glassy Sc₂O₃, one Kr atom, lowest-energy interstitial site of one cell, centre 2.29 Å from the nearest pristine host atom, shortest contact with the host Kr···Sc 2.64 Å, static configuration by r2SCAN+rVV10 (remark: a learned potential made the glass; bonds of the glass change) -> Bader charge of Kr -0.01 e, largest displacement of an atom of the glass 0.69 Å, strain energy of the glass 0.85 eV